DFT results

Compound & Space group & Theory & Formation energy [eV atom⁻¹] \\
\hline
In$_3$Ag & I4/mmm, No. 139 & SevenNet-0 (machine-learned potential) & 0.0 \\
CuCrBr4 & P2/m & rVV10 & -0.8 \\